Computed values

Sr3CaSe8 in P2 (+2.4% uniaxial strain along [001]) was studied in SG4, where its E_strain equals 1.044 meV per atom and its uniaxial tensile stress (negative in compression) equals 0.525 GPa.
SnGe3S2Se2 in R3m, No. 160 (under biaxial strain of -0.5% in the (0001) plane) was studied in SG4, where its E_strain equals 0.394 meV per atom and its average of the two in-plane principal stresses (tension taken as positive) equals -0.521 GPa.
Within PET-OMat-S (machine-learned potential), gray tin (Sn) ((110) biaxial strain, ε_∥ = +1%, ε_⊥ = 0) is found to have an E_strain of 1.683 meV per atom and an average of the two in-plane principal stresses (tension taken as positive) of 0.691 GPa.
Within PET-OMat-S (machine-learned potential), Al3GaN4 in P-4m2, No. 115 (under biaxial strain of +2% in the (100) plane) is found to have an E_strain of 11.34 meV per atom and an average of the two in-plane principal stresses (tension taken as positive) of 8.087 GPa.
Within GGA-PBEsol, Ga2S2Te in Cc, No. 9 (under uniaxial strain of +3% in the [100] direction) is found to have an E_strain of 3.276 meV per atom and a uniaxial tensile stress (negative in compression) of 1.313 GPa.
Within r²SCAN, Sc2GaN3 in P-3m1 (-1% biaxial strain in the (0001) plane) is found to have an E_strain of 3.877 meV per atom and an average of the two in-plane principal stresses (tension taken as positive) of -5.489 GPa.
RuAl2 in I4/mmm (+2.25% uniaxial strain along [001]) was studied in GGA-PBEsol, where its E_strain equals 4.437 meV per atom and its uniaxial tensile stress (negative in compression) equals 4.483 GPa.
Within PET-MAD-S 1.6 (machine-learned potential), SrCaBi2O6 in R3 (-0.75% biaxial strain in the (10-10) plane) is found to have an E_strain of 0.802 meV per atom and an average of the two in-plane principal stresses (tension taken as positive) of -1.118 GPa.
Sb2SO6 in C2/c (-2.25% biaxial strain in the (010) plane) was studied in r²SCAN, where its E_strain equals 2.487 meV per atom and its average of the two in-plane principal stresses (tension taken as positive) equals -1.285 GPa.
rutile SnO2 in P4_2/mnm, No. 136 (under biaxial strain of +3.6% in the (110) plane) was studied in GGA-PBEsol, where its E_strain equals 44.32 meV per atom and its average of the two in-plane principal stresses (tension taken as positive) equals 15.08 GPa.
Within r²SCAN, InBPSb in R3m, No. 160 (under uniaxial strain of -0.5% in the [0001] direction) is found to have an E_strain of 0.319 meV per atom and a uniaxial tensile stress (negative in compression) of -0.884 GPa.
Within MACE-MPA-0+D3(BJ) (machine-learned potential), Li2CdSnS4 in I-42m (+1.5% biaxial strain in the (001) plane) is found to have an E_strain of 1.464 meV per atom and an average of the two in-plane principal stresses (tension taken as positive) of 0.702 GPa.
PbCsBr3 in Cmcm, No. 63 ((010) biaxial strain, ε_∥ = +3.6%, ε_⊥ = 0) was studied in GGA-PBEsol, where its E_strain equals 12.93 meV per atom and its average of the two in-plane principal stresses (tension taken as positive) equals 1.409 GPa.
B2PAs in P-4m2, No. 115 (under +4.5% shear between [100] and [001]) was studied in r²SCAN, where its E_strain equals 13.99 meV per atom and its shearing stress (τ) equals 7.883 GPa.
Within BLYP+D3(BJ), AlGaNP in R3m, No. 160 ((0001) biaxial strain, ε_∥ = +1%, ε_⊥ = 0) is found to have an E_strain of 2.223 meV per atom and an average of the two in-plane principal stresses (tension taken as positive) of 2.156 GPa.
SnHgAg2S3Se in Cm, No. 8 (under uniaxial strain of +2% in the [010] direction) was studied in GGA-PBEsol, where its E_strain equals 1.253 meV per atom and its uniaxial tensile stress (negative in compression) equals 0.809 GPa.
Cd3Se2Te in P3m1, No. 156 (under biaxial strain of +3% in the (0001) plane) was studied in bond-order (force field), where its E_strain equals 12.93 meV per atom and its average of the two in-plane principal stresses (tension taken as positive) equals 2.304 GPa.
CdCuAgSiTe4 in I-4, No. 82 (under biaxial strain of +1% in the (110) plane) was studied in r²SCAN, where its E_strain equals 1.503 meV per atom and its average of the two in-plane principal stresses (tension taken as positive) equals 0.808 GPa.
chalcopyrite SnZnP2 (under uniaxial strain of +1.5% in the [110] direction) was studied in PET-OMat-S (machine-learned potential), where its E_strain equals 1.584 meV per atom and its uniaxial tensile stress (negative in compression) equals 1.457 GPa.
Zn2SnSiO6 in R3 (+3.6% biaxial strain in the (11-20) plane) was studied in CHGNet 0.3.0+D3(BJ) (machine-learned potential), where its E_strain equals 20.03 meV per atom and its average of the two in-plane principal stresses (tension taken as positive) equals 8.737 GPa.
Within DFT-LDA, GaKSe2 in C2/c, No. 15 ((001) biaxial strain, ε_∥ = +2.4%, ε_⊥ = 0) is found to have an E_strain of 3.984 meV per atom and an average of the two in-plane principal stresses (tension taken as positive) of 0.886 GPa.
Hg3MgSeTe3 in R3m, No. 160 ((0001) biaxial strain, ε_∥ = +1.6%, ε_⊥ = 0) was studied in GGA-PBEsol, where its E_strain equals 4.922 meV per atom and its average of the two in-plane principal stresses (tension taken as positive) equals 1.446 GPa.
Within r²SCAN, PtNa2Se2 in Cmc2_1, No. 36 (under uniaxial strain of +1.2% in the [010] direction) is found to have an E_strain of 0.347 meV per atom and a uniaxial tensile stress (negative in compression) of 0.402 GPa.
Within rVV10, Mo2S2SeTe in Cm, No. 8 (under biaxial strain of -2% in the (100) plane) is found to have an E_strain of 10.83 meV per atom and an average of the two in-plane principal stresses (tension taken as positive) of -4.251 GPa.
Within r²SCAN, B3N2P in I-4m2 (-2.4% uniaxial strain along [110], other dimensions held) is found to have an E_strain of 8.266 meV per atom and a uniaxial tensile stress (negative in compression) of -13.97 GPa.
Within SevenNet-0 (machine-learned potential), SnCoMg2 in P6_3/mmc, No. 194 (under uniaxial strain of +2% in the [11-20] direction) is found to have an E_strain of 1.345 meV per atom and a uniaxial tensile stress (negative in compression) of 1.174 GPa.
zircon-type HfSiO4 (under biaxial strain of +2% in the (110) plane) was studied in vdW-DF-cx, where its E_strain equals 8.391 meV per atom and its average of the two in-plane principal stresses (tension taken as positive) equals 6.027 GPa.
Within SevenNet-0 (machine-learned potential), C15 Co2Zr in Fd-3m, No. 227 (under uniaxial strain of +1.6% in the [001] direction) is found to have an E_strain of 1.225 meV per atom and a uniaxial tensile stress (negative in compression) of 1.752 GPa.
Within r²SCAN, L12 Rh3Nb (under biaxial strain of -2% in the (111) plane) (remark: doubtful) is found to have an E_strain of 23.13 meV per atom.
HfZnCu2S4 in I-42m, No. 121 (under biaxial strain of +1.6% in the (001) plane) was studied in PET-MAD-S 1.6+D3(BJ) (machine-learned potential), where its E_strain equals 2.135 meV per atom and its average of the two in-plane principal stresses (tension taken as positive) equals 1.099 GPa.
Within Stillinger-Weber (force field), zinc-blende CdTe (under +4.5% shear between [001] and [110]) is found to have an E_strain of 3.854 meV per atom and a shearing stress (τ) of 0.796 GPa.
Within PBEsol+D3, MgCdSSe in P3m1 (-1.5% biaxial strain in the (0001) plane) is found to have an E_strain of 2.895 meV per atom and an average of the two in-plane principal stresses (tension taken as positive) of -1.269 GPa.